Simulation summary

| Compound | Space group | Case | Functional | Result | experimental value |
|---|---|---|---|---|---|
| lutetium gallium oxide (LuGaO₃) | #185 | - | r2SCANh | calculated smallest direct gap 4.37 eV; calculated band gap in the presence of spin-orbit coupling 4.31 eV; calculated density 8.28 g/cm3; formation energy ΔE_cp relative to the most competing phases 16 meV/atom | LuGaO3 (phase not stated): density = 8.8 g/cm³ |
| Hf-Mo-Al compound HfMoAl | #38 | - | r2SCAN | magnetization M 0.00 μB/atom | - |
| Ti2SnN | P63/mmc | (10-11) surface | r2SCAN | surface formation energy 1.40 J/m^2 | - |
| bismuth indium sulfide (Bi₂In₂S₅) | #164 | - | r2SCAN+rVV10 | volume per atom 24.3 Å³/atom | - |
| alpha-strontium germanate | - | - | HSE06 | HSE06 lattice thermal conductivity in the a direction at 300 K from the phonon BTE 1.50 W m⁻¹ K⁻¹; lattice thermal conductivity along the b axis at 300 K from the Boltzmann transport equation with HSE06 1.42 W m⁻¹ K⁻¹; HSE06 lattice thermal conductivity κ_lat in the c direction at 300 K from the phonon Boltzmann equation 1.90 W m⁻¹ K⁻¹; MFP below which phonons contribute 50% of κ_lat at 300 K (HSE06, BTE) 22.9 nm; average lattice thermal conductivity without isotope scattering at 300 K from the Boltzmann transport equation using HSE06 1.66 W m⁻¹ K⁻¹; relative contribution of four-phonon processes to the scattering of heat-carrying modes at 300 K, from the Boltzmann transport equation with HSE06 11.0 % | - |
| Pd-In-Sn compound PdInSn₂ | #123 | (211) facet | r2SCAN+rVV10 | surface formation energy 0.12 J/m^2 | - |
| palladium indium telluride (Pd₈In₂Te) | #123 | - | Ziman's formula (on r2SCAN's electron-phonon coupling, with PBEsol's spin-orbit correction) | r2SCAN phonon-limited temperature coefficient of resistivity α at 300 K with any correction for spin-orbit coupling 0.348 % per K | - |
| Mg₂Ge₃O₈ | #12 | - | G0W0 from r2SCAN, before the exciton | calculated G0W0 band gap without excitonic effects 6.40 eV | - |
| strontium lanthanum oxide (Sr₃La₄O₉) | #9 | (201) facet | r2SCAN | surface formation energy 0.93 J/m^2 | - |
| niobium iron boride (NbFeB) | #189 | - | r2SCAN | ΔE_f -0.51 eV atom⁻¹ | - |
| SrCaAl4 | F-43m | - | r2SCAN | calculated density 2.92 g/cm3; formation energy ΔE_cp relative to the most competing phases 18 meV/atom; energy of cohesion 3.35 eV atom⁻¹; density of states at the Fermi energy 0.44 per eV per atom | - |
| telluronevskite (Bi₃TeSe₂) | #164 | temperature: 300 | Boltzmann equation in r2SCAN+rVV10 | mean relative phonon linewidth at 300 K (r2SCAN) 3.4 %; fraction of the phonon thermal conductivity carried by interband tunneling at 300 K (r2SCAN BTE) 10.66 % | - |